Calculated properties

Task: estimate the r²SCAN shifted to the HSE06 gap result for alpha-PbO2-type GeO2.
Answer: photon energy at which the direct absorption coefficient reaches 1 μm⁻¹ 4.11 eV, calculated onset–gap separation (E_onset − E_gap) 0.13 eV, photon energy at which the direct absorption coefficient reaches 10 μm⁻¹ 6.35 eV, α_direct at λ = 589 nm 0.00 per μm and ideal solar cell efficiency η (thickness L = 0.5 μm, direct absorption) 0.0 %

Q: What does r2SCAN give for Ag2 Hf1 In2 Pd2 Zr1 (P-4m2)?
A: The average volume of hafnium atoms by Bader partitioning is 14.3 Å³, the average volume of zirconium atoms by Bader partitioning is 14.6 Å³, the average volume of palladium atoms by Bader partitioning is 21.0 Å³, the average volume of silver atoms by Bader partitioning is 19.4 Å³ and the average volume of indium atoms by Bader partitioning is 18.5 Å³.

Task: estimate the r2SCAN result for ScGa3 (R-3m).
Answer: distance between nearest gallium atoms 2.72 Å and shortest Sc–Ga distance 2.86 Å

Task: estimate the r2SCAN result for Au2 Eu1 Si2 (I4/mmm).
Answer: bare conduction-electron plasma energy Ep 4.33 eV, smallest principal Drude plasma energy ħω_p 4.04 eV, energy of the lowest plasmon mode 14.88 eV, solar absorptance of an opaque sample 43 %, daylight transmission at 10 nm thickness 31 % and hyperbolic bandwidth 0.00 eV

Q: What does r²SCAN + SOC give for Cs1 La1 S2 (R-3m)?
A: The Eg (r2SCAN+SOC) is 2.77 eV.

Q: What does r2SCAN give for Ca4Rh4Si3 (C2/c)?
A: The mean Bader charge on calcium atoms is 1.35 e, the mean Bader charge on rhodium atoms is -1.34 e and the mean Bader charge on silicon atoms is -0.02 e.

Q: What does r²SCAN + SOC give for Cs1 Ge1 Rb1 S2 Se1 (C2/m)?
A: The SOC-induced valence-band spin splitting is 0.00 meV, the spin-splitting coefficient αVB is 0.00 eV Å, the conduction band spin-splitting energy is 0.00 meV and the spin-splitting coefficient α for conduction electrons is 0.00 eV Å.

Task: estimate the r2SCAN result for Ag1 Au3 Cu1 (C2/m).
Answer: real part of the dielectric function at 633 nm -11 and imaginary part of the relative permittivity at 633 nm 7.8

Q: What does HSE06 give for Br4 Cs2 Mn1 (Pnma)?
A: The calculated band gap Eg is 4.77 eV.

Task: estimate the r2SCAN result for Al2 C1 Fe2 Y2 (C2/m).
Answer: number of electrons in occupied 4d states per Y atom 2.1, yttrium 4d band centre (filled states only, Fermi level at zero) -2.31 eV, number of electrons in occupied 3d states per Fe atom 6.7, iron 3d band centre (filled states only, Fermi level at zero) -2.58 eV, number of electrons in occupied 3p states per Al atom 2.4 and aluminum 3p band centre (filled states only, Fermi level at zero) -2.27 eV

Q: What does r²SCAN + SOC give for SrBr2·2H2O (C2/c)?
A: The SOC-induced valence-band spin splitting is 0.00 meV, the spin-splitting coefficient αVB is 0.00 eV Å, the conduction band spin-splitting energy is 0.00 meV and the spin-splitting coefficient α for conduction electrons is 0.00 eV Å.

Q: What does r2SCAN give for Cu1 Ge1 Zr1 (Pnma)?
A: The lightness in the CIE L*a*b* color space is 75, the CIELAB red-green coordinate a* is 0.00, the CIE 1976 b* coordinate is 3 and the C* value in CIELAB color space is 3.

Q: What does r²SCAN+U give for Co1 Mg30 Ni1 O32 (P4/mmm)?
A: The Ni local moment is -1.69 Bohr magnetons and the Co local moment is 2.61 Bohr magnetons.

Q: What does r2SCAN give for SrLa2Pd9 (R-3m)?
A: The enthalpy of formation is -0.69 eV/atom.

Task: estimate the r2SCAN result for Co2 Ni5 Pd4 (C2/m).
Answer: mean Bader charge on cobalt atoms 0.31 e, mean Bader charge on nickel atoms 0.12 e and mean Bader charge on palladium atoms -0.30 e

Q: What does r2SCAN give for Ca2 Ir1 Sn8 (P4/mmm)?
A: The bare conduction-electron plasma energy Ep is 3.52 eV, the smallest principal Drude plasma energy ħω_p is 2.81 eV, the energy of the lowest plasmon mode is 13.61 eV, the Q_LSP (−ε′/ε″) at 633 nm is 0.60, the solar absorptance of an opaque sample is 28 % and the daylight transmission at 10 nm thickness is 17 %.